First-principles data

We ran DFT-PBEsol on rhombohedral Li₂BiSbO₆ [#146] (remark: doubtful) and found that its hole conductivity effective mass (directional harmonic mean) is 3.425 m₀.
When orthorhombic BiNbO₄ (bismuth niobate) [#65] is calculated with WC, the hole conductivity effective mass (directional harmonic mean) is 0.371 m₀.
We ran DFT-PBEsol on monoclinic HfSi₂O₆ [#15] (remark: doubtful) and found that its hole conductivity effective mass (directional harmonic mean) is 2.587 m₀.
When tetragonal Ruddlesden-Popper Sr₃Hf₂O₇ [#139] is calculated with DFT-PBE, the hole conductivity effective mass (directional harmonic mean) is 1.450 m₀.
When Cd3ZnTe4 [P3m1] is calculated with GLLB-SC, the hole conductivity effective mass (directional harmonic mean) is 0.240 m₀.
When trigonal Hf₂GeO₆ [#164] is calculated with DFT-PBE, the hole conductivity effective mass (directional harmonic mean) is 1.001 m₀.
We ran GLLB-SC on thortveitite (scandium disilicate) [#12] ((001) in-plane biaxial strain of +3%) and found that its hole conductivity effective mass (directional harmonic mean) is 2.537 m₀.
When orthorhombic GeHfO₄ [#65] is calculated with DFT-PBEsol, the hole conductivity effective mass (directional harmonic mean) is 1.674 m₀.
We ran DFT-PBEsol on trigonal Ba₃ZrSn₂O₉ [#164] (remark: doubtful) and found that its hole conductivity effective mass (directional harmonic mean) is 1.113 m₀.
We ran DFT-r2SCAN on tetragonal Sr₂HfSnO₆ [#123] (at a pressure of 5 GPa) (remark: doubtful) and found that its hole conductivity effective mass (directional harmonic mean) is 1.359 m₀.
We ran DFT-PBEsol on tetragonal Pb₃Ti₂SiO₉ [#123] (at a pressure of 10 GPa) and found that its hole conductivity effective mass (directional harmonic mean) is 0.379 m₀.
When orthorhombic Ca₄PSbO [#38] (Amm2-ordered, unlike-pair fraction 67%) is calculated with DFT-PBEsol, the hole conductivity effective mass (directional harmonic mean) is 0.380 m₀ and the relative energy vs. I4mm ordering is 11.96 meV per atom.